Computed values

DFT (r2SCAN) run on TaCr2AlC2 in P63/mmc finished: shear modulus μ = 113 GPa, Young's modulus E = 280 GPa
DFT (r2SCAN) run on Cr2CdS3 in #9 finished: volume per atom = 22.1 Å³/atom
DFT (r2SCAN) run on Cu3GaO6 in I41/amd finished: volume per atom = 10.4 Å³/atom
r²SCAN+rVV10 run on SnZrMgO4 in #2 finished: enthalpy of formation = -2.75 eV atom⁻¹
r²SCAN+rVV10 run on MoVScO7 in #14 finished: calculated band gap = 3.52 eV
r²SCAN+U run on La2NiO5 in P21 (remark: the magnetic order is undecided) finished: magnetic moment = 0.00 μB/atom
r²SCAN+rVV10 run on Se2Br in C2/m finished: magnetic moment = 0.00 μB/atom
hybrid DFT (HSE06) run on TcSrO3 in #62 finished: magnetic moment = 0.00 μB/atom
DFT (r2SCAN) run on Sn8Pd9CoHf8 in #216 finished: bulk modulus K = 140 GPa
DFT (r2SCAN) run on GaAuTi2 in #59 finished: largest site-resolved magnetic moment = 1.01 μ_B, magnetisation μ_0M = 0.00 T, abs((N_↑ − N_↓)/(N_↑ + N_↓)) at E_F = 0.00 %, energy of the lowest non-ferromagnetic order relative to the ferromagnetic state = -10 meV per magnetic atom
r²SCAN+rVV10 run on SrNaP in #129, (001)-oriented surface finished: ionisation energy = 2.38 eV
r²SCAN+U+rVV10 run on CuFe(CO3)2 in P21/c finished: magnetic moment = 0.00 μB/atom
DFT (r2SCAN) run on Mo2Ti2C3 in #12, (001)-oriented surface finished: surface energy σ = 2.58 J/m²
r²SCAN+rVV10 run on YB3O6 (yttrium metaborate) in #2 finished: shear modulus μ = 58 GPa, Young's modulus E = 153 GPa
DFT (r2SCAN) run on Sn2C in P-3m1 (remark: the magnetic order is undecided) finished: magnetic moment = 0.02 μB/atom
DFT (r2SCAN) run on BiNa3O4 in #13, (011)-oriented surface finished: surface energy σ = 0.68 J/m²
r²SCAN+U run on VYLiO4 in #62 finished: calculated band gap = 1.37 eV
DFT (r2SCAN) run on Bi2O3 (bismuth trioxide) in #227 finished: enthalpy of formation = -1.24 eV atom⁻¹ [measured: Bi2O3 (P21/c): formation enthalpy = -573.9 kJ/mol]
DFT (r2SCAN) run on Zn3Ti2Si in #194 finished: density ρ = 6.11 g/cm^3, decomposition energy (negative if stable) = 95 meV atom⁻¹, cohesive energy per atom = 3.41 eV atom⁻¹, electronic DOS g(E_F) = 0.26 per eV per atom
r²SCAN+U run on NiSr4O5 in #59 finished: volume per atom = 15.4 Å³/atom
DFT (r2SCAN) run on NiCo3Mn4 in #123, (110)-oriented surface finished: E_vac − E_F = 4.64 eV
r²SCAN+rVV10 run on Pt2CoTe4 in #164 finished: density ρ = 9.82 g/cm^3, decomposition energy (negative if stable) = 51 meV atom⁻¹, cohesive energy per atom = 4.21 eV atom⁻¹, electronic DOS g(E_F) = 0.32 per eV per atom
r²SCAN+rVV10 run on Ag2Bi4Se7 in R-3m finished: volume per atom = 26.3 Å³/atom
DFT (r2SCAN) run on GaHgAsTe in #156, (11-20)-oriented surface finished: ionisation energy = 4.89 eV